Computed values

According to r2SCAN, GaFeZr4 in No. 124 (remark: metallic, and in good metals electrons carry most of the heat) has a Pugh's ductility index (B/G) of 2.95, a longitudinal sound velocity vL of 4.81 km/s, a transverse wave speed cT of 2.33 km/s, an average acoustic velocity of 2.61 km/s, a TD of 288 K and a lower limit of lattice thermal conductivity of 0.72 W m⁻¹ K⁻¹.